crystal, symmetry, system, method, remark, result
amorphous In-Ga-Zn oxide (In:Ga:Zn = 1:1:4), -, "O atom (bonded to 1 In and 3 Zn; 3.36 Å from the defect) at an O vacancy (charge 0; the missing O was bonded to 1 In and 3 Zn; nearest metals Zn at 1.5 Å, Zn at 1.7 Å, Zn at 1.8 Å, In at 2.3 Å and Zn at 3.3 Å)", DFT (r2SCAN), such values missed their lab check; a learned potential made the glass, nuclear quadrupole coupling constant C_Q of ¹⁷O 1.99 MHz; ηQ 0.85
a-Ga2O3, -, "Ga atom (bonded to 4 O; 2.69 Å from the defect) at an O vacancy (charge +2; the missing O was bonded to 3 Ga; nearest metals Ga at 2.1 Å, Ga at 2.1 Å, Ga at 2.3 Å, Ga at 2.7 Å and Ga at 3.1 Å)", LAK on r2SCAN geometries, such values missed their lab check; a learned potential made the glass, ⁷¹Ga quadrupolar coupling constant C_Q 14.6 MHz
4H-silicon carbide, -, "Zn replacing Si, 4H polytype, charge +1, spin 3/2, on the hexagonal site of Si, about C3v symmetry, nucleus: C with 3 Si at 1.87 Å and 1 Zn at 2.08 Å, with the most spin, mean of 4 alike", DD-PBE0 on HSE06 geometries, -, isotropic ¹³C hyperfine coupling constant 9.48 MHz; axial component b of the carbon-13 hyperfine tensor (A∥ = a + 2b) 11.1 MHz; net spin within the atom's Voronoi cell 0.394 electrons
"thermal ALD of Mo on Mo(110) from Mo(C6H6)2, then CH3OH", -, "doses: 10 Pa for 2 s then 100 Pa for 10 s, with 5 s purges", a mean-field microkinetic model on rev-vdW-DF2 (worse than guessing on published processes), "this model missed its lab check; the model has no sink for the precursor's carbon, so any that stays limits growth; saturation is unsure, as dense layers rebuild the surface; no growth of Mo, with solid C favoured; that may be false, as this functional puts deposition too far uphill", net Mo gain per ALD cycle at a substrate temperature of 200 °C 0.00 atoms/nm²; net Mo gain per ALD cycle at a substrate temperature of 300 °C 0.00 atoms/nm²
gaseous TiOCl, -, name: chlorooxotitanium, CCSD(T)//ωB97X-D3(BJ), not checked against measurements, vertical ionization energy 8.33 eV; adiabatic ionization energy 7.83 eV; EA (vertical) 1.42 eV; AEA 1.55 eV; vertical electron detachment energy of the anion 1.58 eV
IrO2, P42/mnm, "(001) top surface, current along [100], single crystal with fully diffuse surfaces", r2SCAN + a Boltzmann size-effect model, not checked against measurements; its bulk resistivity comes from a calculation that missed its lab check, electrical resistivity as a 5 nm thin film at 295 K 14.4 uOhm cm; electrical resistivity as a 10 nm thin film at 295 K 10.8 uOhm cm; electrical resistivity as a 20 nm thin film at 295 K 8.87 uOhm cm
subsurface interstitial C under the Co/Si-terminated CoSi2(110) surface, -, "1.2 C atoms/nm², most stable site 2.15 to 4.3 Å deep", RPBE on rescaled rev-vdW-DF2 geometries, "the same calculation in rev-vdW-DF2 missed its lab check on pure metals; metastable, as a structure with a displaced host atom lies lower", E_abs(C) relative to gas-phase CH4 minus 2 H2 (negative = energetically favorable) 4.08 eV; energy relative to the adsorbed state C* 1.44 eV
O⁻ + GeF2⁺ ion-pair channel of gas-phase GeOF2 under electron impact, -, -, PBE0-D3(BJ)//ωB97X-D3(BJ), not checked against measurements, "Eth (thermochemical, 0 K) 12.87 eV"
Ti5Si3(0001) slab with Si/Ti termination and a CH3C adsorbate layer, -, in-plane cell area 1.44 nm², optB88-vdW//rev-vdW-DF2, "not checked against measurements; at best metastable in rev-vdW-DF2; a forced packing, past saturation; its magnetic state may differ from rev-vdW-DF2's; the program warned about an electronic state", "ΔEf per adsorbate at 9.7 nm^-2 vs. CH4(g) and H2(g), mean 1.99 eV"
"the aqueous cleavage of the Zn-O bond of Zn(OH)(H2O)2-OGa(OH)2(H2O) (a cluster model of an oxide of In, Ga, Zn or Sn, such as IGZO or ITO) by oxalic acid", -, "3 further explicit waters, etchant at 1 mol/L, a path on which the metal first binds the new group", ωB97M-V/SMD//B3LYP-D4, "this method missed its lab check; the change with temperature is unreliable; the metal has fewer neighbors than in many solids, so may react far more easily than its film; the metal may hold too few waters; ωB97M-V's barriers on metals are below measured ones; forms with a further bridge, which can be much lower, were left out", "overall free-energy barrier ΔG‡ (80 °C, largest climb from the reactants or any earlier minimum) 29.0 kJ/mol; log10(k_Eyring/s⁻¹) per bond at 80 °C with 1 mol/L etchant 8.6"
amorphous indium gallium zinc oxide with an atomic ratio of In:Ga:Zn = 3:1:2, -, "O atom (neighbours Ga at 1.82 Å (which has 4 O), Ga at 1.90 Å (5 O), In at 2.40 Å (6 O), In at 2.45 Å (4 O); 2.19 Å from the defect) at an O vacancy (charge +1; the missing O was bonded to 2 In, 1 Ga and 1 Zn; nearest metals In at 1.7 Å, In at 1.9 Å, Ga at 2.2 Å, Zn at 3.0 Å and Ga at 3.4 Å)", DFT (r2SCAN), not checked against measurements; a learned potential made the glass; it may ionize in a larger cell; this form is never the stable one in HSE06, ¹⁷O isotropic hyperfine coupling constant -74.0 MHz; ¹⁷O hyperfine principal value (smallest in magnitude) -60.0 MHz; ¹⁷O hyperfine coupling Ayy (intermediate-magnitude principal value) -61.0 MHz; largest-magnitude principal component of the oxygen-17 hyperfine interaction -102 MHz
Ia-3 In2O3 containing 1.9×10²¹ Lu atoms/cm³ in place of 6.25% of the In atoms, -, "periodically repeated neutral dopants, site with 6 O neighbors and point symmetry 2, r2SCAN lattice constants of the pristine host, no SOC", TASK on r2SCAN geometries, "not checked against measurements; another form is close in energy, and other methods may prefer it", shift of the lowest VBM sublevel (doped − undoped) -0.093 eV; weight of the lowest split VBM level in the spectral function 11 %; doping-induced shift of the second-lowest VBM-derived level -0.010 eV; spectral weight carried by the second-lowest component of the split valence band maximum 82 %
substitutional aluminum (Al_Zn) with additional hydrogen near the a-Al2O3/a-InGaZn4O7 heterointerface, -, "d_int = 0.1 Å (in a-InGaZn4O7, from interface #1)", TASK, one site in one model; one charge is only metastable; the glass itself may hold the carrier; the passivant doesn't stay bonded at the defect; its depth differs with its charge; the same calculation in HSE06 missed its lab check, thermodynamic transition level ε(+2/0) relative to the valence band maximum of amorphous InGaZn4O7 2.47 eV
gas-phase dissociative electron attachment e⁻ + ScHEt2 → ScEt2⁻ + H, -, -, ωB97M-V//ωB97X-D3(BJ), not checked against measurements, "Eth (thermochemical, 0 K) 2.54 eV"
hexagonal gallium nitride, -, "F replacing N, charge 0, atom: N with 4 Ga at 1.91 to 1.97 Å, 3.4 Å from the defect", DFT (r2SCAN), -, ground-state partial charge on nitrogen from Bader analysis -1.60 e; change in N Bader charge relative to the perfect crystal 0.01 e
WSi2 (tungsten disilicide), I4/mmm, "solute Ag atoms, chemical potentials bounded by the elemental phases or spontaneous vacancy formation, competing compounds not considered", DFT (r2SCAN), this method missed its lab check; may not be converged with the cell's size; this route is in doubt, "W-rich equilibrium activation enthalpy of diffusion via V_W, with its most stable site as the zero of energy 11.85 eV; W-rich equilibrium activation enthalpy of diffusion via V_Si, with its most stable site as the zero of energy 2.60 eV; Si-rich equilibrium activation enthalpy of diffusion via V_W, with its most stable site as the zero of energy 9.51 eV; Si-rich equilibrium activation enthalpy of diffusion via V_Si, with its most stable site as the zero of energy 3.07 eV"
α-alumina, -, "pair made of Si replacing Al and Cl replacing O, charge 0, atom: Cl with 3 Al at 2.12 to 2.21 Å and 5 O at 2.64 to 2.70 Å, part of the defect", PBEsol ΔSCF on r2SCAN geometries, "such values missed their lab check, which had only other elements", Cl 2p core-level shift with respect to Cl_O in the +1 charge state -1.15 eV
the gas-phase reaction InMe2(tBu) → InMe2 + tBu, -, -, CCSD(T)//PBE0-D3(BJ), not checked against measurements, reaction enthalpy for bond cleavage at 298 K 222.9 kJ/mol
gaseous RhCp(C2Me2), -, name: (2-butyne)(cyclopentadienyl)rhodium, r2SCAN-D4//ωB97X-D3(BJ), not checked against measurements, vertical ionization energy 7.41 eV; adiabatic ionization energy 6.84 eV; EA (vertical) 0.24 eV; AEA 0.60 eV; vertical electron detachment energy of the anion 0.83 eV
amorphous In-Ga-Zn oxide (In:Ga:Zn = 2:2:1), -, "O atom (bonded to 1 In and 2 Ga at 1.88 to 2.08 Å), defect-free, quenched sample 7", r2SCAN with semicore states, such values missed their lab check; a learned potential made the glass, nuclear quadrupole coupling constant C_Q of ¹⁷O 3.35 MHz
homogeneous gas reaction MoO2I2 + SiH3 → MoO2I + SiH3I (abstraction route), -, -, ωB97X-D3(BJ), -, "Mo–I bond distance (reacting bond, first reactant) 2.57 Å; Mayer bond order of the reacting Mo-I bond in the first reactant 1.12; first reactant's Hirshfeld charge on molybdenum 0.75 e"
Ta3N5 (amorphous), -, "reaction Ta-N + H2O → Ta-OH + H-N of one molecule with one Ta-N bond, local geometry of one bond selected for a low transition state: length 2.06 Å, Ta–N–Ta angles involving it 103° and 119°, 6 N nearest neighbours at the attacked Ta, 3 Ta at the leaving N", r2SCAN+rVV10, a learned potential made the glass; other bonds change too, zero-point energy correction to the pre-reaction complex energy (relative to the free gas and the empty glass) 0.10 eV
amorphous HfO2 with 6.7 OH per nm², -, "reaction C4H12NOSi* + H2 → C4H13NOSi + H* at a full inhibitor layer of bis(dimethylamino)dimethylsilane (bound by SiMe2(NMe2)2 + H* → SiC4H12N* + C2H7N; 1.7 per nm²), 1.19 nm² cell, gas at 10 Pa", transition-state theory on HSE06-D3(BJ)//r2SCAN+rVV10, r2SCAN+rVV10 missed its lab check on layers' densities and losses; one patch of a glass that a learned potential made, "kB T² d ln k/dT for the reaction from the adsorbed state at 250 °C 1.39 eV; log10 k_fwd (k_fwd in s⁻¹, adsorbed reactant) at 250 °C -4.6; lg(k_rev/s⁻¹), T = 250 °C 7.9; Arrhenius activation energy for desorption of the gaseous product at 250 °C 1.60 eV; common logarithm of k_des in s⁻¹ for the volatile product at 250 °C 3.8; log10 γ (γ = reaction probability per collision) at 250 °C -20.6"
"SiH4* on Cl-precovered Rh(111), 7.0 Cl nm⁻²", -, in-plane cell area 1.01 nm², RPBE//rev-vdW-DF2, the same calculation in rev-vdW-DF2 missed its lab check on clean surfaces; an adsorbed state may be short-lived; it may split as it lands, ΔE_ads (negative for stable adsorption) -0.20 eV
α-quartz SiO2, P3221, "Pt on Si's site, net spin 1 μB at charge +1 and 2 μB at charge 0", hybrid DFT (HSE06), "the spin is unsure; a lower electronic state was found; such barriers missed their lab check, and real ones can be far lower", "ΔEb for h⁺ capture (Marcus), initial charge state 0 0.01 eV"
Mo3S3Br, R-3, after r2SCAN structural relaxation, r2SCAN + SOC + Boltzmann transport with a constant mean free path, not checked against measurements, "orbital MR (B ⊥ I, Bλ = 100 T nm, three-axis average) 0.99 %; orbital MR (B ⊥ I, Bλ = 1000 T nm, three-axis average) 33 %; orbital Δρ∥/ρ0 averaged over three axes at Bℓ = 100 T·nm 0.77 %; orbital Δρ∥/ρ0 averaged over three axes at Bℓ = 1000 T·nm 20 %"
rutile phase of TiO2, -, "(100) film at +3% biaxial strain, space group Pnn2, the ideal rutile cell's axes", DFT (LDA), not checked against measurements; undoped rutile TiO2 comes out much too soft, average a-axis polar displacement of titanium atoms 0.000 Å; mean polar off-centring of titanium along the b axis 0.000 Å; site-averaged Ti polar displacement δc 0.107 Å
"hydroxylated m-ZrO2(-111), bridging OH coverage 4.5 nm⁻²", -, "reaction Hf(MeCp)2Me(OMe) → Hf(MeCp)2(OMe)* + Me* (Hf(MeCp)2Me(OMe) = methoxo(methyl)bis(methylcyclopentadienyl)hafnium), A = 1.33 nm² per cell", r2SCAN+rVV10, this method missed its lab check on barriers; includes a rearrangement of the surface, activation barrier from the adsorbed state 1.04 eV
"aqueous conversion of [Zr(H2PO4)(OH)(H2O)6]²⁺ (dodecahedral, singlet, ligand bound by 1 phosphoryl O, protonated at phosphoryl O ×2) to [Zr(HPO4)(H2O)6]²⁺ (dodecahedral, singlet, ligand bound by 2 phosphoryl O, protonated at phosphoryl O)", -, "balanced by liquid water; ligand, in any protonation state: phosphate", PBE0-D3(BJ)/SMD//B3LYP-D4 with no outer waters, not checked against measurements, standard ΔG at 25 °C -9.4 kJ/mol
zinc-blende Si0.5Ge0.5, F-43m, "Re replacing Si, ordered alloy, total magnetic moment 2 μB for q = +1 and 1 μB for q = 0", DD-r2SCAN + one-dimensional multiphonon theory with HSE06 coupling, "other routes probably dominate; depends on where the coupling is taken; such values missed their lab check badly, and real capture can be far faster", "direct non-radiative multiphonon capture cross-section for holes at room temperature, defect initially in charge state 0 5.3e-20 cm²"
pseudomorphic Al on Mo(100), -, -, DFT (PBEsol), the same calculation in r2SCAN+rVV10 missed its lab check on wetting, "differential formation energy per atom of monolayer 1, unstrained bulk metal reference (wetting if negative) -1.70 eV; layer 2 addition energy per atom, relative to the equilibrium bulk metal 0.13 eV; layer 3 addition energy per atom, relative to the equilibrium bulk metal -0.18 eV; Δγ for the first monolayer, bulk-metal reference -2.78 J m-2; −E_ads per atom for the first monolayer, relative to free atoms (positive = bound) 5.51 eV; subsurface burial energy of the first monolayer, per atom (negative if burial is favored) 1.97 eV"
amorphous Si3N4 surface with 4.3 NH2 nm⁻² and 4.3 NH nm⁻², -, "imidazole adsorbed, in-plane cell area 1.16 nm², pressure of the gas 10 Pa", transition-state theory on optB88-vdW//r2SCAN+rVV10, not checked against measurements; one patch of a glass that a learned potential made; the slab has a lower form, "log₁₀ of the equilibrium fractional surface coverage of the undissociated molecule at 250 °C, reactions excluded -4.2"